Computed values

We ran DFT-r2SCAN on an YNiGe3(001) slab [Cmmm, No. 65] (top layer half a layer of YGe, then NiGe2) and found that its surface energy is 1.58 J/m².
We ran r2SCAN+rVV10 on the (01-1) surface of Cs4Re6(CN)4S9 [P-1] (ending in N over N and Cs) and found that its surface energy is 0.18 J/m².
When a SrCu2O4(101) slab [I41/a, No. 88] (top layer half a layer of Cu, then Sr) is calculated with DFT-r2SCAN, the surface energy is 1.37 J/m².
We ran DFT-r2SCAN on an Y2BiO5(21-1) slab [P21/c, No. 14] (top layer half a layer of Y, then 2 O (out of YO2), Bi (out of YBi), 2 O (out of YO2), O, Bi, Y (out of YO2), 2 O, Y (out of YBi), Y (out of YO2), 2 O, O, half a layer of Y and O) and found that its surface energy is 1.09 J/m².